DFT results

r2SCAN gives Pu2Si3 (Cmcm) a volume of 20 Å³ per atom.

r2SCAN predicts that the (0001) surface of YBaSi4N7 (P6_3mc) (remark: may be polar) has a surface energy of 1.7 J/m².

HSE06, with r2SCAN's spin-orbit correction predicts that CrVO4-type indium vanadate (wavelength: 190, thickness: 2000, diameter: 50, bias: 3, gap: HSE06, bands: semilocal) has a theoretical band gap in the photodiode of 4.71 eV.

HSE06 gives InAgGeSe4 (I-4) a least vertical distance from the electrons' band to the next, near its edge, in HSE06, up to 5 eV of 1.50 eV.

HSE06 gives SnBeAg2S4 (I-42m) a theoretical band gap of 1.5 eV.

HSE06 gives Ag2SrGeS4 (I222) a magnetic moment of 0.0 μB per atom.

r2SCAN gives PbCa2Si3O9 (P-1) a bulk modulus of 71 GPa.

HSE06 gives WZnN2 (P6_3/mmc) a complexity factor of the electrons in HSE06 of 6, an electron mass in HSE06, in the lightest direction of 0.36 mₑ, an electron mass in HSE06, in the heaviest direction of 0.54 mₑ, a least vertical distance from the electrons' band to the next, near its edge, in HSE06 of 1.3 eV, an assured complexity factor of the electrons in HSE06 of 6 and an assured density-of-states mass of the electrons in HSE06 of 1.53 mₑ.